According to r2SCAN+rVV10, the reaction Ru(tmm)(CO)3 → Ru(tmm)(CO)2* + CO* (Ru(tmm)(CO)3 = tricarbonyl(trimethylenemethane)ruthenium) at a full inhibitor layer of butanethiol (bound by BuSH → C4H9S* + H*; 2.5 per nm²), less one molecule per cell, on pristine TiC(100) (1.21 nm² cell) (remark: not checked against measurements) has a transition-state energy relative to the separated reactants of -0.59 eV, an energy barrier with respect to the adsorbed state of 1.02 eV, a change in transition-state energy due to the inhibitor (inhibited − uninhibited, most favorable site on each) of 0.09 eV and a reaction energy with the products still adsorbed, referenced to the separated reactants of -0.61 eV.

According to transition-state theory on rev-vdW-DF2//r2SCAN+rVV10, the reaction HfCl4 → HfCl3* + Cl* at a full inhibitor layer of aniline (bound by aniline → C6H6N* + ½ H2; 3.9 per nm²), less one molecule per cell, on clean distorted cubic-phase TaN(100) (1.54 nm² cell, gas at 10 Pa) (remark: not checked against measurements; its electronic state is in doubt; the ideal slab's distortion is peculiar to this cell; the product can fall back, so it assumes a further step that takes 1 s; with estimated vibrations) has a log10 of the net rate per site in s⁻¹ at 150 °C, ignoring competing reactions of 0.4, a log10 of the net rate per site in s⁻¹ at 250 °C, ignoring competing reactions of 0.3 and a log10 of the net rate per site in s⁻¹ at 350 °C, ignoring competing reactions of 0.3.

According to transition-state theory on rev-vdW-DF2//r2SCAN+rVV10, the reaction Ru(PhEt)(Et-chd) → Ru(PhEt)* + Et-chd* (Ru(PhEt)(Et-chd) = (1-ethyl-1,4-cyclohexadiene)(ethylbenzene)ruthenium) on clean (0001) facet of Co (1.47 nm² cell, gas at 10 Pa) (remark: this method missed its lab check on sticking probabilities; from a constrained structure, not a true saddle; with estimated vibrations) has a base-10 logarithm of the reverse rate coefficient in s⁻¹ at 250 °C of -10.4 and a log10 of the reactive uptake coefficient at 250 °C of 0.0.

At the optB88-vdW//r2SCAN+rVV10 level, the reaction HfCl4 → HfCl3* + Cl* at a full inhibitor layer of benzoic acid (bound by PhCOOH + OH* → C7H5O2* + H2O; 5.0 per nm²) on amorphous HfO2 with 6.7 OH per 100 Å² of surface (1.19 nm² cell) (remark: not checked against measurements; one patch of a glass that a learned potential made) shows a reaction energy with the products still adsorbed, referenced to the separated reactants of 2.17 eV.